Calculated properties

1. amorphous InGaZnO₄, O atom (of a hydroxyl; neighbours Ga at 1.92 Å (which has 4 O), Zn at 2.16 Å (5 O); H at 0.975 Å; 0.97 Å from the defect) at interstitial H (charge +1; as a hydroxyl; nearest metals Ga at 2.3 Å, Zn at 2.4 Å, Zn at 2.6 Å, In at 2.8 Å and In at 2.8 Å), 1 eV smearing, energy calibration from the experimental ZnO peak position: r2SCAN with half a core hole (remark: not checked against measurements; a learned potential made the glass; includes a lasting rearrangement of the glass) peak photoabsorption cross section in the single-peaked O K-edge spectrum 1.23 Mb